First-principles data

Crystal; Case; Theory; Remark; Quadrupole coupling C_Q of ¹⁷O [MHz]
InGaZnO₄ (amorphous, low density, 5.24 g/cm³); "O atom (bonded to 3 In and 1 Ga; to 3 In without the defect; 3.58 Å from the defect) at an O vacancy (charge 0; the missing O was bonded to 2 In and 1 Zn; nearest metals In at 1.6 Å, In at 1.7 Å, Zn at 2.2 Å, Ga at 3.2 Å and Zn at 3.3 Å)"; LAK on r²SCAN geometries; "such values missed their lab check; a learned potential made the glass"; 1.74